Simulation summary

When Cr5SiB2 (space group I4/mcm, no. 140) is calculated with r2SCAN, the shear modulus of elasticity is 160 GPa and the tensile modulus is 363 GPa.